BiPdSb [#2], (001) facet, 6.3 Å thin film / PBE / mean distance to the nearest neighbour 2.779 Å / distance between the film's outermost nuclei 4.324 Å / shortest distance between two atoms 2.754 Å
rutile TiO2 [P42/mnm], (001) surface, 7.4 Å film / PBEsol / mean distance to the nearest neighbour 1.866 Å / distance between the film's outermost nuclei 5.904 Å / shortest distance between two atoms 1.802 Å